DFT results

- BN (F-43m), interstitial N, charge 0, spin 1/2, about D2 symmetry, nucleus: B with 4 N at 1.44 to 1.60 Å, 1.44 Å from the atom with the most spin, mean of 4 alike: r²SCAN on HSE06 geometries e²qQ/h for ¹¹B 0.73 MHz, integrated spin magnetization in the atom's Voronoi volume 0.015 electrons